Simulation summary

Crystal & Symmetry & Functional & Result \\
\hline
ordered Hf0.5Zr0.5VS2Se2 & C2/m, #12 & rev-vdW-DF2 & magnetization M 0.18 μB/atom \\
Pd3NbGe2 & P6_3/mmc, #194 & MACE-MPA-0 (machine-learned potential) & atomic volume 15.3 A^3/atom \\